Simulation summary

Within r2SCAN+rVV10, ordered Cs$_{1.5}$Rb$_{0.5}$MgBr$_4$ (#164) is found to have a VB1–VB2 splitting of 0.00 eV.
Within DFT-r2SCAN, Mn$_4$Co$_5$Ga (#123) is found to have a shear modulus G of 111 GPa, a Young's modulus of elasticity of 279 GPa, a lateral contraction ratio ν of 0.26, a mass per unit volume of 8.37 g/cm³, a bulk modulus of elasticity of 191 GPa and a universal anisotropy index A^U of 0.45.